First-principles data

1. TiI4* + H* → TiI3* + HI* on TiN(100) (N/Ti termination): r2SCAN+rVV10//rev-vdW-DF2 (remark: this method puts whole depositions too far uphill; an adsorbed state has a lower form, perhaps behind a barrier) ΔE_rxn (species adsorbed separately) 0.19 eV
2. loss of I⁻ from TaO2I on gas-phase electron attachment to leave neutral TaO2: PBE0-D3(BJ)//ωB97X-D3(BJ) (remark: not checked against measurements) 0 K thermochemical threshold energy 0.21 eV
3. PPd5Tl (P4/mmm), r2SCAN-relaxed structure: PBEsol + Boltzmann transport with a constant mean free path (remark: not checked against measurements) relative resistivity change in a transverse magnetic field (orbital effect, averaged over three axes, B times mean free path of 100 T nm) 1.1 %, relative resistivity change in a transverse magnetic field (orbital effect, averaged over three axes, B times mean free path of 1000 T nm) 40 %, longitudinal orbital MR ratio [ρ(B) − ρ(0)]/ρ(0) at Bℓ = 100 T nm, three-axis mean 0.25 %, longitudinal orbital MR ratio [ρ(B) − ρ(0)]/ρ(0) at Bℓ = 1000 T nm, three-axis mean 9.8 %
4. bare RuAl (110) substrate, surface Ru atom (bonded to H, 6 Al and 4 Ru, and to 2 C of the adsorbate; 0.2 Å above the adsorbate-free surface's top heavy atom; one of 2 alike) beside reacted GaEt3 (split into C2H5Ga (on Al and Ru) and 2 × C2H5 (on Ru)), surface coverage 1.00 nm⁻²: RPBE ΔSCF on r2SCAN+rVV10 geometries (remark: its lab check passed, but had no case like this; other products may be lower) Ru 3d5/2 core-level shift with respect to the substrate line 0.45 eV
5. bare Cu(111), one impact of a neutral 25 eV Ar atom, incident along the normal, aimed at a point 0.1 Å from the middle of the widest gap between the top atoms, on a line that passes 1.36 Å from Cu at the top and 1.47 Å from Cu at the top, slab at 0 K, depths below the host's highest atom, negative above it: r2SCAN molecular dynamics (remark: one trajectory, not a mean) potential energy change at 214.3 fs 7.76 eV
6. a-Al2O3 with a surface OH coverage of 7.2 per nm², reaction Mo(CO)6 → Mo(CO)5* + CO at a full inhibitor layer of pivalic acid (bound by tBuCOOH + OH* → C5H9O2* + H2O; 3.6 per nm²), less one molecule per cell,, A = 1.11 nm² per cell: ωB97M-V//r2SCAN+rVV10 (remark: not checked against measurements; one patch of a glass that a learned potential made; the slab has a lower form) apparent activation energy relative to the separated reactants 1.10 eV, activation barrier relative to the adsorbed state 1.66 eV, energy of the adsorbed products relative to the separated reactants 1.03 eV, reaction energy from the separated reactants to the separated products 0.89 eV
7. the gas-phase protolysis WF6 + CH3CH(CH3)OH → W(CH3CH(CH3)O)F5 + HF: CCSD(T)//ωB97X-D3(BJ) (remark: the same calculation in ωB97M-V missed its lab check on transition metals' reaction enthalpies) ΔH_rxn at 298 K -37.6 kJ mol⁻¹
8. anatase titanium dioxide, Ir substitutional on Ti: HSE highest stable defect charge state 4 e, lowest charge state that is stable -1 e
9. cleavage of the Si–N bond of the silicon nitride cluster model Si(NHSiH3)2(NH2)-NHSiH3 by HF in aqueous solution, 3 extra explicit H2O, [etchant] = 1 M, associative pathway: ωB97M-V/SMD//B3LYP-D4 (remark: this method missed its lab check) G(reactant complex) − G(separated reactants) at 25 °C 0.8 kJ mol⁻¹, relative Gibbs energy of TS1 (Si-F formation, 25 °C, separated reactants taken as zero) 17.9 kJ mol⁻¹, relative free energy ΔG of the adduct IM1 at 25 °C (separated reactants taken as zero) -44.0 kJ mol⁻¹, free energy at 25 °C of the second activated complex (2 hydrogen transfers) relative to the sum of the individual reactant free energies 26.9 kJ mol⁻¹, ΔG of the second intermediate vs. separated reactants (adduct, 25 °C) -11.5 kJ mol⁻¹, ΔG‡ for Si-N bond cleavage via TS3 measured from the separated reactants at 25 °C -4.6 kJ mol⁻¹
10. amorphous indium gallium zinc oxide with an atomic ratio of In:Ga:Zn = 1:1:2, O atom (bonded to 2 Ga and 1 Zn; 3.23 Å from the defect) at interstitial H (charge +1; as a hydroxyl; nearest metals Ga at 2.5 Å, Zn at 2.6 Å, Zn at 2.6 Å, Ga at 2.7 Å and In at 2.7 Å): HSE06 on r2SCAN geometries (remark: such values missed their lab check; a learned potential made the glass) nuclear quadrupole coupling constant C_Q of ¹⁷O 4.97 MHz
11. formation of Ti(N(CH3)2)2Cl* and AlCl4* from Ti(N(CH3)2)2Cl2* and AlCl3* on the Al termination of γ-TiAl(110): harmonic transition-state theory on rev-vdW-DF2 (remark: this method missed its lab check on barriers; further bonds break past the saddle) log10 of the forward rate constant in s⁻¹ at 200 °C, per site at unit coverages 2.3, log10 of the forward rate constant in s⁻¹ at 300 °C, per site at unit coverages 4.1, log10 of the forward rate constant in s⁻¹ at 400 °C, per site at unit coverages 5.3, base-10 logarithm of the per-site reverse rate constant in s⁻¹ at 300 °C and unit coverages 7.0
12. gaseous OsOCl⁻, singlet, anion of: chlorooxoosmium: ωB97X-D3(BJ) Os Hirshfeld charge -0.28 e, O Hirshfeld charge -0.36 e, Cl Hirshfeld charge -0.35 e
13. amorphous SiO2 with 4.1 OH per nm², Si atom (in a molecule with no bond to the surface; bonded to 2 H and 2 N) of intact adsorbed SiH2(NEt2)2, coverage 0.69 per nm²: r2SCAN+rVV10 (remark: one small patch, and a learned potential made the glass; the surface is metastable, as it has a lower form) smallest bond length d(Si–H) 1.47 angstrom, maximum Si–H bond length 1.50 angstrom, smallest bond length d(Si–N) 1.70 angstrom, maximum Si–N bond length 1.74 angstrom, z − z(top heavy atom of the adsorbate-free surface) -0.4 angstrom
14. mixed Cl/F-terminated Si(100)-(2×1), made from the one-Cl-per-dimer-atom surface by replacing 1.7 Cl per nm² with F, surface area of 1.18 nm² per cell: r2SCAN+rVV10 broken backbonds per supercell 0.0
15. hydroxylated monoclinic ZrO2(-111), with 4.5 bridging OH per nm², reaction [C4H11O3P]* + Ru(tmm)(CO)3 → [C4H11O3P]Ru(tmm)(CO)2* + CO (Ru(tmm)(CO)3 = tricarbonyl(trimethylenemethane)ruthenium) at a full inhibitor layer of butylphosphonic acid (bound by BuPO3H2 + OH* → PC4H10O3* + H2O; 4.5 per nm²), 1.33 nm² cell: r2SCAN+rVV10 (remark: not checked against measurements; the reference layer relaxed to a lower form) energy of the adsorbed products relative to the separated reactants 1.38 eV
16. aqueous-phase hydrolysis of the Ga-As linkage by H3O⁺ in the Ga(OH)2(H2O)-AsH2 cluster representing GaAs, 2 additional explicit water molecules, 1 M etchant, hydrolysis: ωB97M-V/SMD//B3LYP-D4 (remark: this method missed its lab check; the metal has fewer neighbors than in many solids, so may react far more easily than its film; the metal may hold too few waters; ωB97M-V's barriers on metals are below measured ones) Δ‡G at 25 °C (greatest increase from the reactants or any preceding local minimum) 72.6 kJ mol⁻¹, log10(k_Eyring/s⁻¹) per bond at 25 °C with 1 mol/L etchant 0.1